First-principles data

formula  symmetry  system  method  remark  surface energy γ [J/m²]  measured
CoPtSi4  No. 166  (11-20)-oriented surface, 7.8 Å slab  LDA  doubtful: it includes the strain energy of another functional's geometry  1.7  -
Sc2AlInN4  No. 8  (010)-oriented surface, 4.7 Å slab  r2SCAN+D3(BJ)-ATM  doubtful: it includes the strain energy of another functional's geometry  2.6  -
CaF2-type cobalt disilicide  -  (111)-oriented surface, 12.3 Å slab  PBE  doubtful: it includes the strain energy of another functional's geometry  1.5  -
WNi  P4/mmm  (110) surface, 5.6 Å film  PBEsol  -  3.3  -
InGa2AlSb4  R3m  (11-20) surface, 6.6 Å film  r2SCAN+rVV10  doubtful: it includes the strain energy of another functional's geometry  0.7  -
t-zirconium(IV) oxide  -  (100)-oriented surface, 7.2 Å slab  MACE-MPA-0 (machine-learned potential)  -  0.8  ZrO2 (tetragonal, P42/nmc): mean surface energy 0.9 J/m² (nanostructure, surface enthalpy, nanocrystalline samples, area from XRD crystallite size, oxide melt solution calorimetry)
B3Sb2As  No. 44  (100)-oriented surface, 7.2 Å slab  LDA  doubtful: it includes the strain energy of another functional's geometry  1.5  -
Mn3Ir  No. 194  (0001)-oriented surface, 8.1 Å slab  r2SCAN  doubtful: it includes the strain energy of another functional's geometry  2.9  -
PtPdSi2  No. 31  (010)-oriented surface, 16.7 Å slab  RPBE  doubtful: it includes the strain energy of another functional's geometry  1.3  -
Ni2TlS2  No. 139  (101)-oriented surface, 10.7 Å slab  MACE-MPA-0 (machine-learned potential)  -  0.2  -
elemental manganese  No. 213  (001)-oriented surface, 5.9 Å slab  MEAM (force field)  -  1.6  -
InAlZnO4  No. 160  (11-20)-oriented surface, 4.9 Å slab  PBE+D3  doubtful: it includes the strain energy of another functional's geometry  1.4  -
AgCuBr2  P3m1  (11-20) surface, 8.3 Å film  PBEsol  doubtful: it includes the strain energy of another functional's geometry  0.1  -
ordered Sc0.5In0.5N  No. 123  (110)-oriented surface, 9.0 Å slab  PBE  doubtful: it includes the strain energy of another functional's geometry  0.8  -
Bi3Sb  No. 8  (010)-oriented surface, 6.8 Å slab  PBE  -  0.4  -
tin difluoride  No. 92  (001)-oriented surface, 6.4 Å slab  PBE  -  0.3  -
wurtzite aluminum monophosphide  -  (11-20)-oriented surface, 11.7 Å slab  rSCAN  doubtful: it includes the strain energy of another functional's geometry  0.9  -
TiSnS4  No. 74  (110)-oriented surface, 10.0 Å slab  LDA  -  0.4  -
low-temperature LaIr2Si2  -  (100)-oriented surface, 8.3 Å slab  PBEsol  doubtful: it includes the strain energy of another functional's geometry  1.9  -
TiTa2N3  I4/mmm  (001) surface, 19.5 Å film  vdW-DF-cx  doubtful: it includes the strain energy of another functional's geometry  1.5  -
In4GaP5  R3m  (11-20) surface, 4.1 Å film  r2SCAN+D3(BJ)-ATM  -  0.7  -
PbHCl  P63/mmc  (11-20) surface, 5.9 Å film  PBEsol  -  0.2  -
B2 CoFe  Pm-3m  (110) surface, 5.9 Å film  PBEsol  -  2.7  -
Ag2PdSn  No. 59  (100)-oriented surface, 4.7 Å slab  r2SCAN  -  0.8  -
Fe3CoB2  No. 42  (110)-oriented surface, 7.0 Å slab  PET-OMat-S (machine-learned potential)  -  2.7  -
L10 NiCu  No. 123  (110)-oriented surface, 7.1 Å slab  PBE  -  1.8  -
TiNbSi4  No. 22  (110)-oriented surface, 6.2 Å slab  PBE  doubtful: it includes the strain energy of another functional's geometry  2.5  -
PbCdS2  R-3m  (11-20) surface, 8.0 Å film  PBE+D3  -  0.6  -
Na2LiSbO4  P-6m2  (11-20) surface, 5.4 Å film  PBEsol  -  0.4  -
NiCoAl  No. 216  (110)-oriented surface, 5.8 Å slab  PBE  -  1.4  -
SnGe2Te3  No. 8  (010)-oriented surface, 8.6 Å slab  PBE  -  0.2  -
Tl2AlInSe4  No. 121  (100)-oriented surface, 8.0 Å slab  PET-OMat-S (machine-learned potential)  -  0.1  -